Computed values

Ti₂HfN₃ (P3̄m1), (101̄0) surface plane, slab thickness = 5.3 Å by DFT (PBEsol) => surface energy γ 3.01 J/m²
WSiGe (Pmmn), (010) surface plane, slab thickness = 16.0 Å by PET-OMat-S (machine-learned potential) => surface energy γ 1.64 J/m²
Heusler LuCu2In (Fm-3m), (110) surface, 4.6 Å film by DFT (PBEsol) => surface energy γ 1.39 J/m²
β-brass (ZnCu) (Pm3̄m), (110) surface plane, slab thickness = 6.2 Å by DFT (PBEsol) => surface energy γ 1.41 J/m²
orthorhombic platinum monosilicide, (001) surface plane, slab thickness = 8.9 Å by PET-OMat-S (machine-learned potential) => surface energy γ 1.37 J/m²
NaTl-type LiZn (Fd-3m), (111) surface, 17.8 Å film by PBE+D3(BJ) (remark: doubtful: it includes the strain energy of another functional's geometry) => surface energy γ 1.06 J/m²
γ-CuTi, (001) surface plane, slab thickness = 11.7 Å by DFT-LDA (remark: doubtful: it includes the strain energy of another functional's geometry) => surface energy γ 2.85 J/m²
Bi₃Pd₂Pt (R3̄c), (112̄0) surface plane, slab thickness = 11.2 Å by DFT (PBEsol) => surface energy γ 0.78 J/m²
rutile iridium(IV) oxide, (100) surface plane, slab thickness = 9.0 Å by MACE-MPA-0 (machine-learned potential) => surface energy γ 1.73 J/m²
indium monoantimonide-I, (110) surface plane, slab thickness = 11.5 Å by MS2 (remark: doubtful: it includes the strain energy of another functional's geometry) => surface energy γ 0.46 J/m²
chalcopyrite BeSiN2 (I-42d), (110) surface, 5.8 Å film by RPBE (remark: doubtful: it includes the strain energy of another functional's geometry) => surface energy γ 2.15 J/m²
NbVC₂ (P4/mmm), (110) surface plane, slab thickness = 6.5 Å by DFT (PBE) => surface energy γ 1.29 J/m²
ordered Mg₀.₇₅Zn₀.₂₅O (R3̄m), (112̄0) surface plane, slab thickness = 7.5 Å by MACE-MPA-0 (machine-learned potential) => surface energy γ 1.87 J/m²
Cd₅S₂Se₂Te (I4̄m2), (100) surface plane, slab thickness = 4.3 Å by DFT (PBEsol) => surface energy γ 0.29 J/m²
t-hafnium(IV) oxide, (100) surface plane, slab thickness = 8.9 Å by DFT-LDA (remark: doubtful: it includes the strain energy of another functional's geometry) => surface energy γ 1.86 J/m²
CoNiCu2Al6 (P3m1), (11-20) surface, 8.1 Å film by DFT (PBEsol) => surface energy γ 1.71 J/m²
stannic selenide (I4̄2d), (110) surface plane, slab thickness = 10.2 Å by PW91 (remark: doubtful: it includes the strain energy of another functional's geometry) => surface energy γ 0.46 J/m²
zinc-blende AlAs (F-43m), (110) surface, 10.1 Å film by PW91 => surface energy γ 0.73 J/m²
MnVB₂ (Amm2), (010) surface plane, slab thickness = 9.0 Å by DFT (PBE) (remark: doubtful: it includes the strain energy of another functional's geometry) => surface energy γ 3.97 J/m²
Ni2GeSi (Pmc21), (010) surface, 17.2 Å film by PET-OMat-S (machine-learned potential) => surface energy γ 1.80 J/m²
Sn₄GeS₃Te₂ (R3m), (010) surface plane, slab thickness = 8.3 Å by DFT-LDA (remark: doubtful: it includes the strain energy of another functional's geometry) => surface energy γ 0.33 J/m²
Al2CTe (R3m), (11-20) surface, 9.0 Å film by DFT-LDA (remark: doubtful: it includes the strain energy of another functional's geometry) => surface energy γ 0.67 J/m²
Hg₂MgLi₄Ge (R3m), (112̄0) surface plane, slab thickness = 9.1 Å by PET-MAD-S 1.6 (machine-learned potential) => surface energy γ 0.65 J/m²
Ga₅InAs₆ (Cm), (010) surface plane, slab thickness = 18.2 Å by PET-MAD-S 1.6 (machine-learned potential) => surface energy γ 0.63 J/m²
hcp Rh (P63/mmc), (10-11) surface, 12.3 Å film by SCAN (remark: doubtful: it includes the strain energy of another functional's geometry) => surface energy γ 2.27 J/m²
InGaMgO4 (R3m), (11-20) surface, 5.0 Å film by PET-OMat-S (machine-learned potential) => surface energy γ 1.14 J/m²
Cu₂SrN₂ (P2/m), (110) surface plane, slab thickness = 5.0 Å by DFT (PBEsol) => surface energy γ 0.22 J/m²
germanium(IV) oxide (P4₃2₁2), (001) surface plane, slab thickness = 9.1 Å by SevenNet-l3i5 (machine-learned potential) => surface energy γ 1.36 J/m²
Ga₃P₂As (I4̄m2), (100) surface plane, slab thickness = 3.9 Å by PW91 (remark: doubtful: it includes the strain energy of another functional's geometry) => surface energy γ 0.54 J/m²
Cs2O (R-3m), (11-20) surface, 10.7 Å film by PBE+D3(BJ) (remark: doubtful: it includes the strain energy of another functional's geometry) => surface energy γ 0.25 J/m²
wurtzite magnesium telluride (P6₃mc), (112̄0) surface plane, slab thickness = 16.0 Å by MACE-MPA-0+D3(BJ) (machine-learned potential) => surface energy γ 0.46 J/m²
Sc₂YN₃ (P3̄m1), (101̄0) surface plane, slab thickness = 11.2 Å by AM05 (remark: doubtful: it includes the strain energy of another functional's geometry) => surface energy γ 3.24 J/m²